ωB97M-V//PBE0-D3(BJ) predicts that gaseous Ru(CO)4(NH3) has a ground-state spin multiplicity of 1.
rev-vdW-DF2//r²SCAN+rVV10 predicts that a neutral As atom on Si's site in clean Sb-terminated Si(001)-(2×1) (2.36 nm² supercell) (remark: r2SCAN+rVV10 missed its lab check) has a segregation energy from the ninth atomic layer to the second atomic layer (negative if favourable) of -0.09 eV, a segregation energy from the ninth atomic layer to the third atomic layer (between the dimer rows) (negative if favourable) of 0.09 eV, a segregation energy from the ninth atomic layer to the fourth atomic layer (between the dimer rows) (negative if favourable) of 0.07 eV, a segregation energy from the ninth atomic layer to the fourth atomic layer (under a dimer row) (negative if favourable) of 0.00 eV and a segregation energy from the ninth atomic layer to the sixth atomic layer (negative if favourable) of -0.01 eV.
vdW-DF2 gives F₂ on bare CoSi₂(111) terminated by a Si-Co-Si trilayer (coverage 0.91 per nm², reacted: split into 2 × F (on Si), 1 F-F bond opened) a shortest bond from adsorbate F to surface Si of 1.64 Å.
optB88-vdW//rev-vdW-DF2 gives a layer of adsorbed NO on aluminum-terminated RuAl (100) (supercell area of 1.07 nm²) (remark: not checked against measurements) a mean adsorption energy per adsorbate (negative if bound) (0.9 per nm²) of -3.39 eV and a mean adsorption energy per adsorbate (negative if bound) (1.9 per nm²) of -3.43 eV.
RPBE//rev-vdW-DF2 predicts that NH₃ adsorbed on the Mo(110) surface (remark: the same calculation in rev-vdW-DF2 missed its lab check on binding energies) has a harmonic free energy of adsorption at 10 Pa (200 °C) of 0.46 eV, a harmonic free energy of adsorption at 10 Pa (300 °C) of 0.67 eV and a harmonic free energy of adsorption at 10 Pa (400 °C) of 0.88 eV.
transition-state theory on CCSD(T)//PBE0-D3(BJ) gives the gas-phase reaction RuF3 + H2 → RuHF2 + HF (remark: not checked against measurements; oxidative addition wasn't searched) a log10 of the rate per molecule in s⁻¹ under 100 Pa of the co-reactant (200 °C) of -0.8, a log10 of the rate per molecule in s⁻¹ under 100 Pa of the co-reactant (300 °C) of 0.0 and a log10 of the rate per molecule in s⁻¹ under 100 Pa of the co-reactant (400 °C) of 0.6.
ωB97X-D3(BJ) predicts that gaseous NHtBu⁻ (singlet, anion of: tert-butylaminyl radical) has a shortest C-H bond length of 1.103 Å, a longest C-H bond length of 1.111 Å, a shortest C-C bond length of 1.541 Å, a longest C-C bond length of 1.558 Å, a C-N bond length of 1.439 Å and a N-H bond length of 1.025 Å.
HSE06-D3//r²SCAN+rVV10 predicts that acetone adsorbed on bare anatase TiO2(101) (coverage 0.86 per nm², intact) has an adsorption energy (negative if bound) of -1.15 eV.
harmonic transition-state theory on optB88-vdW//rev-vdW-DF2 gives the reaction CH2C* → CH2* + C* on Si-terminated TiSi(210) (axes b < c < a) (remark: the same calculation in rev-vdW-DF2 missed its lab check on barriers; the surface itself rearranges) a log10 of the backward rate constant in s⁻¹ (300 °C, per site at unit coverages) of 1.4.
PBEsol gives polar orthorhombic (Pca21) Hf0.5Zr0.5O2 with Ce on 12.5% of the cation sites ((001) film at -2% biaxial strain, one quasi-random Hf14Zr14Ce4O64 cell, single domain, axis 1 the long one and 3 along the polarization as counted from fluorite) (remark: not checked against measurements) a piezoelectric constant e33 of -0.85 C/m², a piezoelectric constant e31 of -0.55 C/m², a piezoelectric constant e32 of -1.47 C/m², a piezoelectric constant e15 of 0.07 C/m² and a piezoelectric constant e24 of 0.85 C/m².
r²SCAN with HSE06 band edges predicts that As on a lattice site (As_Si) in diamond cubic Si (Fd3̄m, no. 227) (atoms exchanged with reservoirs of the pure elements) (remark: not checked against measurements) has a formation energy with Fermi level in mid gap of 0.09 eV and a most stable charge with Fermi level in mid gap of 1 e.
r²SCAN+rVV10 predicts that a shorted capacitor of polar (Pca21) Hf0.5Zr0.5O2 (001) between VN(110) electrodes (8 cation planes thick, ordered alloy, rock-salt VN strained to fit the film, single domain, polarization counted from cubic fluorite) (remark: not checked against measurements; the electrode is strained by up to 6.4%; an electrode reconstructed; an interface reacted) has an out-of-plane electric field in the film (negative if it opposes the polarization) of -1.9 MV/cm.
B2GP-PLYP-D3(BJ)//ωB97X-D3(BJ) predicts that the gas-phase dissociative ionization e⁻ + SiOBr2 → SiBr2⁺ + O + 2 e⁻ (remark: not checked against measurements) has a thermochemical threshold energy at 0 K of 14.60 eV.
ωB97X-D3(BJ) gives gaseous HfHCl2⁻ (singlet, anion of: dichlorohydridohafnium) a Hirshfeld charge on the Hf atom of -0.07 e, a Hirshfeld charge on the H atom of -0.24 e and a Hirshfeld charge on each Cl atom of -0.34 e.
RPBE//rev-vdW-DF2 gives SiCl3OCH3 adsorbed on Si-terminated NbSi2(10-12) (remark: the same calculation in rev-vdW-DF2 missed its lab check) an adsorption energy (negative if bound) of 0.25 eV and a formation energy (against CH4(g), H2O(g), SiH4(g), HCl(g) and H2(g)) of -1.30 eV.
RPBE//rev-vdW-DF2 predicts that RuCl₄(g) + 4 Al(CH₃)₃(g) → Ru(s) + 4 Al(CH₃)₂Cl(g) + 4 CH₃(g) (remark: this method missed its lab check, putting depositions too far uphill) has an electronic reaction energy of 0.34 eV, a reaction free energy with each gas at 1 bar (200 °C) of -1.97 eV, a reaction free energy with each gas at 1 bar (300 °C) of -2.38 eV and a reaction free energy with each gas at 1 bar (400 °C) of -2.79 eV.